Calculated properties

With vdW-DF-cx, we obtain for AuAgBr5 (#12) ((100)-plane biaxial strain: -1.6%) a density of states within about 0.2 eV of the Fermi level of 0.398 states/eV per atom.